First-principles data

Crystal & Space group & System & Theory & Remark & Highest occupied electronic state referenced to the bulk valence band edge (bulk E$_{g}$ = 1.36 eV) [eV] & Lowest unoccupied level relative to the bulk VBM (bulk band gap 1.36 eV) [eV] \\
\hline
InP & F-43m & perfect screw dislocation, Burgers vector 1/2⟨110⟩, line along ⟨110⟩, lowest core structure found, dipole array with cores 20 Å apart & HSE06 on r²SCAN geometries & this method missed its lab check & 0.38 & 1.29 \\